Task: estimate the r2SCAN meta-GGA result for Ca3AgGa3Ge2 (#189).
Answer: principal EFG component Vzz at the Ca site 0.92 ×10²¹ V/m², calcium electric field gradient (EFG) asymmetry parameter 0.98, unsigned quadrupole coupling constant (QCC) of Ca 0.906 MHz, highest Ca NQR frequency 0.174 MHz, principal EFG component Vzz at the Ag site -2.68 ×10²¹ V/m² and silver electric field gradient (EFG) asymmetry parameter 0.00

Q: What does r2SCAN+rVV10 give for 3R-zirconium dichloride (#160)?
A: The principal EFG component Vzz at the Zr site is 2.41 ×10²¹ V/m², the zirconium electric field gradient (EFG) asymmetry parameter is 0.00, the unsigned quadrupole coupling constant (QCC) of Zr is 10.3 MHz and the highest Zr NQR frequency is 3.08 MHz.

Q: What does r2SCAN+rVV10 give for LiPbYCl6 (#163)?
A: The principal EFG component Vzz at the Li site is -0.015 ×10²¹ V/m², the lithium electric field gradient (EFG) asymmetry parameter is 0.00, the unsigned quadrupole coupling constant (QCC) of Li is 0.015 MHz, the highest Li NQR frequency is 0.007 MHz, the principal EFG component Vzz at the Pb site is -0.45 ×10²¹ V/m² and the lead electric field gradient (EFG) asymmetry parameter is 0.00.

Q: What does r2SCAN+rVV10 give for SnTaTe2 (#194)?
A: The principal EFG component Vzz at the Te site is 4.14 ×10²¹ V/m² and the tellurium electric field gradient (EFG) asymmetry parameter is 0.00.

Task: estimate the r2SCAN+rVV10 result for Sr2SbI (#166).
Answer: principal EFG component Vzz at the Sr site 3.31 ×10²¹ V/m², strontium electric field gradient (EFG) asymmetry parameter 0.00, unsigned quadrupole coupling constant (QCC) of Sr 24.4 MHz, highest Sr NQR frequency 4.07 MHz, principal EFG component Vzz at the Sb site 5.72 ×10²¹ V/m² and antimony electric field gradient (EFG) asymmetry parameter 0.00

Task: estimate the r2SCAN meta-GGA result for Ca6N3H2 (#12).
Answer: principal EFG component Vzz at the H site 0.04 ×10²¹ V/m², hydrogen electric field gradient (EFG) asymmetry parameter 0.10, unsigned quadrupole coupling constant (QCC) of H 0.0028 MHz and highest H NQR frequency 0.0022 MHz

Q: What does r2SCAN+rVV10 give for K2TlHgBr5 (#36)?
A: The principal EFG component Vzz at the Tl site is -13.5 ×10²¹ V/m² and the thallium electric field gradient (EFG) asymmetry parameter is 0.69.

Task: estimate the r2SCAN+U result for CsMn2P6O18 (#2).
Answer: principal EFG component Vzz at the Cs site 6.48 ×10²¹ V/m², cesium electric field gradient (EFG) asymmetry parameter 0.31, unsigned quadrupole coupling constant (QCC) of Cs 0.537 MHz and highest Cs NQR frequency 0.114 MHz